DFT results

* TeSe$_{2}$ [Ama2], light: 520, lifetime: 1, gap: HSE06, bands: semilocal: a photovoltaic cell's simulation (drift-diffusion, with HSE06's gap and AMSET on r2SCAN's bands) PCE under a 520 nm laser 46.3 %, open-circuit voltage under 520 nm laser illumination 1.29 V, short-circuit current per unit incident power under 520 nm laser illumination 418 mA/W, J–V curve fill factor at a laser wavelength of 520 nm 86 %
* YMoSe$_{3}$ [P$\bar{1}$]: r2SCAN+rVV10 volume 23.9 A^3/atom